First-principles data

Formula	Space group	Case	Method	Remark	Result
NbTlBa$_2$O$_6$	Fm-3m, cubic	-	DFT-HSE06	-	density 7.488 g/cm³; mean distance to the nearest neighbour 2.199 Å; lattice constant a 8.399 Å; shortest distance from Tl to another atom 2.226 Å
Cu2CdSiSe4	I-42m	-	rSCAN	-	hole mass (harmonic mean over directions) 0.322 m_e
SnZnNa$_2$Cl$_6$	R3, rhombohedral	-	DFT-PBEsol	-	shear modulus (Hill average) 9.81 GPa; Young's modulus (Hill average) 26.70 GPa; elastic constant C11 46.39 GPa; elastic constant C12 25.57 GPa; elastic constant C13 25.27 GPa
RhTaBaO$_6$	P312, trigonal	-	DFT (LDA)	doubtful: it includes the strain energy of another functional's geometry	energy of formation -2.3 eV/atom
C$_{10}$H$_{12}$O$_8$	P-1, triclinic	P = 6 GPa	MGGAC	-	hole mass (harmonic mean over directions) 3.292 m_e
SrGeSe2	Pmc21	-	DFT-r2SCAN	-	density 5.002 g/cm³; mean distance to the nearest neighbour 2.647 Å; lattice constant a 4.224 Å; lattice constant b 4.321 Å; lattice constant c 11.57 Å; mean distance from the Ge site to its 6 nearest neighbours 3.018 Å
Ga$_2$CoTa	Cmcm, orthorhombic	-	DFT-HSE06	without LO-TO splitting	top optical phonon 296 cm-1
Mo3AlC2	P63/mmc	-	DFT-r2SCAN	-	elastic constant C33 375.5 GPa; elastic constant C44 115.4 GPa; Poisson's ratio (Hill average) 0.291; longitudinal speed of sound in a polycrystal 7.022 km/s; transverse speed of sound in a polycrystal 3.814 km/s; elastic Debye temperature 546.9 K
Cu$_4$Y$_2$As$_5$	I4/mmm, tetragonal	under uniaxial strain of +1.6% in the [110] direction, other dimensions fixed	DFT-r2SCAN	-	mean distance to the nearest neighbour 2.610 Å; shortest distance from As to its first shell of neighbours 2.443 Å; longest distance from As to its first shell of neighbours 3.044 Å
Ni$_3$Ir$_2$CoSi$_6$	P4mm, tetragonal	-	DFT-r2SCAN	doubtful: the result may have an error that comes from the set-up or the analysis	mean distance from the Ir site to its first shell of neighbours 2.541 Å
RhCo$_2$PdO$_6$	R3, rhombohedral	ordered R3 structure with 100% unlike-atom pairs	SOGGA11	-	largest spin moment on one atom 0.401 μB
rock-salt cadmium oxide	-	-	DFT (LDA)	-	density of states within about 0.2 eV of the Fermi level 0.243 states/eV per atom; mean Fermi velocity 2.343 10⁵ m/s
PdPtSi	Amm2, orthorhombic	-	DFT-r2SCAN	-	theoretical band gap 0.0 eV
MoSr$_3$S$_6$	C2/m, monoclinic	-	OFR2	doubtful: it includes the strain energy of another functional's geometry	energy of formation -1.4 eV/atom
Mg$_3$TeSe$_2$	Immm, orthorhombic	biaxial ε$_∥$ = -2%, (010) plane	GLLB-SC	-	mean electron mass 0.31 m_e
PbCd$_3$Te$_4$	P-43m, cubic	-	WC	-	energy of formation -0.2 eV/atom